(0001) face of α-quartz SiO$_2$ bearing 9.7 geminal Si–OH per nm², after 2.8 HCl per nm² were added, one impact of a neutral 25 eV Ar atom, θ = 0°, aim point 0.1 Å from the topmost Si atom, impact parameters 1.83 Å to H at 1.2 Å above the top and 1.46 Å to H at 0.7 Å above the top, T = 0 K, at peak force on the projectile
functional: r²SCAN molecular dynamics
remark: one trajectory, not a mean
force F exerted on the projectile: 20.0 eV/Å
r$_{NN}$(projectile–Si): 1.71 Å
vertical distance of the projectile below the host's top atom (negative above it): -0.40 Å